- bare Mo(110) versus hydroxylated monoclinic ZrO2(-111), with 4.5 bridging OH per nm², initial uptake of MoCl5 after the inhibitor pyridine (100 Pa; a full layer wherever it stays), precursor at 10 Pa: transition-state theory on r²SCAN+rVV10 (no better than guessing on published processes) (remark: this method missed its lab check on sticking probabilities; first steps on ideal surfaces, not a film's selectivity; this approach missed its lab check on selectivity; uptake on Mo(110) may be too high; uptake on ZrO2 may be too high) log10 of the ratio of the uptake rate on Mo(110) to that on ZrO2 at 250 °C 0.0, log10 of the ratio of the uptake rate on Mo(110) to that on ZrO2 at 400 °C 0.0